We ran r²SCAN on CsTa6Nb12C9O6 in P-31m, #162 and found that its magnetic moment is 0.00 μ_B/atom.
When Ga2Zr7N7 in P4/nmm is calculated with r²SCAN, the magnetic moment is 0.00 μ_B/atom.
We ran r2SCAN+rVV10 on MgHg2Te3 in Cc, #9 and found that its magnetic moment is 0.00 μ_B/atom.
We ran HSE06+D3 on Ca2In(OH)S3 in R-3m and found that its magnetic moment is 0.00 μ_B/atom.
We ran r²SCAN on LiBaMgRuSi in P4/nmm and found that its magnetic moment is 0.00 μ_B/atom.
We ran r²SCAN on ScMo2 in Fd-3m, #227 and found that its magnetic moment is 0.00 μ_B/atom.
When ScMg2Ir2 in I4/mmm, #139 is calculated with r²SCAN, the magnetic moment is 0.00 μ_B/atom.
When TcBe3 in P63/mmc is calculated with r²SCAN, the magnetic moment is 0.10 μ_B/atom.